First-principles data

rev-vdW-DF2 run on the reaction H2O* → OH* + H* on Si-terminated tetragonal MoSi2(112) (remark: this method missed its lab check) finished: reaction barrier measured from the adsorbed reactant = 0.40 eV, transition-state energy referenced to the vapor-phase reactant = -0.04 eV